First-principles data

Task: estimate the LAK result for Al$_4$Ru$_5$Nb (P4/mmm) (at 6 GPa).
Answer: density of states within about 0.2 eV of the Fermi energy 0.546 states/eV per atom

Q: What does r²SCAN+D3(BJ) give for CuClI (P$\bar{1}$) (+1.5% uniaxial strain along [100])?
A: The density of states within about 0.2 eV of the Fermi energy is 0.552 states/eV per atom, the elastic strain energy is 0.140 meV atom⁻¹ and the axial stress under uniaxial loading (tensile positive) is 0.252 GPa.

In the lab, AlNb2C (P63/mmc) shows a shear modulus of 117 GPa and a Young's modulus of 286 GPa.
Q: What does r2SCAN give for AlNb$_2$C MAX phase?
A: The density of states within about 0.2 eV of the Fermi energy is 0.373 states/eV per atom, the G$_{VRH}$ is 118.5 GPa, the polycrystalline Young's modulus (Hill) is 292.2 GPa, the single-crystal elastic constant C11 is 321.1 GPa, the single-crystal elastic constant C12 is 106.3 GPa and the single-crystal elastic constant C13 is 119.4 GPa.

Q: What does PBEsol give for CoPdNi4 (Pm)?
A: The density of states within about 0.2 eV of the Fermi energy is 1.345 states/eV per atom, the spin polarization around the Fermi energy is -75.42 % and the highest spin moment of any atom is 1.820 μB.

Q: What does HSE06 give for YPt2Pb (P63/mmc)?
A: The density of states within about 0.2 eV of the Fermi energy is 0.371 states/eV per atom.

Task: estimate the WC result for WTiCN (R3m).
Answer: density of states within about 0.2 eV of the Fermi energy 0.335 states/eV per atom and mean Fermi velocity ⟨v$_F$⟩ 6.226 10⁵ m/s

Q: What does mBEEF give for CoCu2Al4 (C2/m) (+3% biaxial strain in the (001) plane)?
A: The density of states within about 0.2 eV of the Fermi energy is 0.470 states/eV per atom.

Task: estimate the r2SCAN result for LaLuAsBi (R3m) (on the lattice of LaLuSbBi).
Answer: density of states within about 0.2 eV of the Fermi energy 0.091 states/eV per atom

Task: estimate the WC result for Mg$_3$Ir$_4$Si (I4/mmm) (on the lattice of Ir4Zn3Si).
Answer: density of states within about 0.2 eV of the Fermi energy 0.327 states/eV per atom

Task: estimate the r2SCAN result for YReFe4 (F-43m) (remark: doubtful: two programs disagree under PBEsol).
Answer: density of states within about 0.2 eV of the Fermi energy 0.723 states/eV per atom, spin polarization around the Fermi energy 34.39 % and highest spin moment of any atom 2.623 μB

Task: estimate the PBEsol result for Au3InBi (P3m1).
Answer: density of states within about 0.2 eV of the Fermi energy 0.348 states/eV per atom

Q: What does r2SCAN give for AlAu$_2$Zr (P6$_3$/mmc)?
A: The density of states within about 0.2 eV of the Fermi energy is 0.497 states/eV per atom.